Crystal & Symmetry & Case & Functional & Electron affinity [eV] \\
\hline
LaCrSe3 & Pnma & (100) surface, ending in Se over La, from the bulk band edges & HSE06 & 4.70 \\
Ga7AlSb8 & F-43m & (110) slab, terminated by Ga4Sb4 over Ga3AlSb4, from the bulk band edges & r2SCAN+rVV10 & 4.14 \\